DFT results

- Zn2Sn2As3N (C2): DFT (r2SCAN) elastic shear modulus 40 GPa, Young's modulus 101 GPa
- V2O5 (P42/m): r²SCAN+D4 calculated density 3.66 g cm⁻³, formation energy with respect to competing phases 59 meV per atom [lab value: V2O5 (orthorhombic, Pmmn): density = 3.36 g/cm³]